First-principles data

rev-vdW-DF2 predicts that Ru(CO)<sub>2</sub> adsorbed on the Al-terminated RuAl(100) surface pre-covered by 16.7 O nm⁻² (surface cell area 1.07 nm²) (remark: the surface itself rearranges; the layer rearranges into a lower form than its reference; the layer has a lower arrangement that the search missed) has a nearest surface Al distance from adsorbate Ru of 2.51 Å, a nearest surface Al distance from adsorbate C of 2.47 Å, a length of the longest Ru-C bond within the adsorbed species of 1.90 Å and a length of the longest C-O bond within the adsorbed species of 1.16 Å.